DFT results

According to DFT-LDA, polar Pca2₁ ZrO2 containing Y on 6.25% of cation sites together with compensating O-site vacancies on 1.56% of O sites ((001) film at -3% biaxial strain, one quasi-random Zr30Y2O63 cell, single domain, axis 1 the long one and 3 along the polarization as counted from fluorite) (remark: not checked against measurements) has a stiffness coefficient C44 of 82 GPa, a stiffness coefficient C55 of 88 GPa and a stiffness coefficient C66 of 133 GPa.